Calculations on barium silver zirconium fluoride (BaAgZrF7) [Pnma] with DFT (r2SCAN) yield an energy above hull of 2 meV/atom, a cohesive energy of 5.25 eV/atom and a density of 5.30 g/cm³.

Calculations on mercury aluminum oxide (HgAl2O4) [I-4] with DFT (r2SCAN) yield an energy above hull of 101 meV/atom, a cohesive energy of 5.09 eV/atom, a density of 5.51 g/cm³ and a formation energy with spin-orbit coupling of -2.375 eV/atom.